{"compound": "monoclinic ordered Zr0.5Ti0.5O2", "space_group": "P2/c", "system": "(0 0 1) surface plane, slab thickness = 7.6 Å", "method": "PET-OMat-S (machine-learned potential)", "surface energy γ [J/m²]": 0.96}
{"compound": "Zn2SSe", "space_group": "Pmc21", "system": "(010) surface, 13.7 Å film", "method": "SevenNet-0 (machine-learned potential)", "surface energy γ [J/m²]": 0.33}
{"compound": "rhombohedral silver hydrogen fluoride (AgHF2)", "space_group": "R-3m", "system": "neutral silver vacancy, supercell size: 52 atoms", "method": "DFT-PBEsol", "calculated largest gap near E_F [eV]": 1.942, "calculated energy gap between occupied and unoccupied states [eV]": 0.000}
{"compound": "orthorhombic Na5LiC6", "space_group": "Imm2", "method": "DFT-PBEsol", "G_H [GPa]": 12.02, "VRH Young's modulus [GPa]": 32.03, "highest Gamma-point phonon wavenumber of the calculated cell [cm⁻¹]": 1881, "energy of mixing ΔE_mix (reference states: LiC and NaC, both in space group Immm) [meV/atom]": 25.05, "ν_H": 0.332, "speed of sound (longitudinal, polycrystalline) [km/s]": 5.433}
{"compound": "rhombohedral ordered PbS0.6Se0.4", "space_group": "R-3m", "system": "silver on the lead site (next to 6 S), 20% Ag substitution", "method": "DFT-PBEsol", "cell length a [angstrom]": 4.143, "c [angstrom]": 49.76, "average distance from the dopant site to its 6 nearest neighbors [angstrom]": 2.716, "relative change in mean atomic volume [%]": -7.834}
{"compound": "triclinic dipotassium tungstate (K2WO4)", "space_group": "P-1", "method": "HSE06@PBE", "calculated largest gap near E_F [eV]": 6.180, "calculated energy gap between occupied and unoccupied states [eV]": 6.180}
{"compound": "monoclinic Cu3In2AlO6", "space_group": "C2/m", "system": "(1 0 0) surface plane, slab thickness = 21.1 Å", "method": "SevenNet-0 (machine-learned potential)", "surface energy γ [J/m²]": 1.51}
{"compound": "tetragonal AgCuSn", "space_group": "I4/mmm", "system": "(0 0 1) surface plane, slab thickness = 19.9 Å", "method": "DFT (r2SCAN)", "electron work function [eV]": 4.62}
{"compound": "MgAg", "space_group": "P3m1", "method": "DFT-PBEsol", "cell length a [angstrom]": 3.014, "c [angstrom]": 28.09}
{"compound": "orthorhombic ordered In0.5Al0.25Ga0.25P0.75As0.25", "space_group": "Amm2", "system": "neutral aluminum on the indium site, supercell size: 32 atoms", "method": "hybrid DFT (HSE06)", "calculated largest gap near E_F [eV]": 1.622, "calculated energy gap between occupied and unoccupied states [eV]": 1.622}
{"compound": "Mg5ZnO6", "space_group": "C2/m", "system": "N substituting for O (next to 5 Mg and 1 Zn), 16.7% N", "method": "DFT-PBE", "cell length a [angstrom]": 15.80, "lattice constant b [angstrom]": 3.013, "c [angstrom]": 5.218, "average distance from the dopant site to its 6 nearest neighbors [angstrom]": 2.165, "relative change in mean atomic volume [%]": 1.615}
{"compound": "Ta3B4", "space_group": "Immm", "method": "DFT-PBE", "N(E) within ~0.2 eV of E_F [states/eV per atom]": 0.261}
{"compound": "triclinic TlInAl2Br8", "space_group": "P-1", "system": "sheet, 1 monolayer", "method": "PET-OMat-S (machine-learned potential)", "remark": "doubtful: it includes the strain energy of another functional's geometry", "E_form [eV atom⁻¹]": -1.08}
{"compound": "FeB-type lanthanum monosilicide", "space_group": "Pnma", "system": "neutral lanthanum vacancy, supercell size: 32 atoms", "method": "DFT (r2SCAN)", "average nearest-neighbor outward relaxation at the defect site [angstrom]": 0.046, "maximum host-atom displacement Δr_max [angstrom]": 0.106}
{"compound": "InGaAsSb", "space_group": "Pmm2", "system": "(100) surface, 10.9 Å film", "method": "HSEsol", "calculated energy gap [eV]": 1.02}
{"compound": "trigonal ZrTa2C3", "space_group": "P-3m1", "system": "neutral tantalum vacancy, supercell size: 24 atoms", "method": "DFT (LDA)", "N(E) within ~0.4 eV of E_F [states/eV per atom]": 0.270}